Formula & Symmetry & Functional & Result \\
\hline
tetragonal Zr$_{4}$AgAu & P4/mmm & r2SCAN & nearest-neighbour Zr–Au distance 2.99 Å; nearest-neighbour Zr–Ag distance 3.02 Å \\
rhombohedral ZnAlSbTe & R3m & r²SCAN+rVV10 & elastic shear modulus 28.7 GPa; E-modulus 73.1 GPa; lateral contraction ratio ν 0.27; mass per unit volume 4.95 g/cm^3; K 53.9 GPa; universal anisotropy factor A$_{U}$ 0.57 \\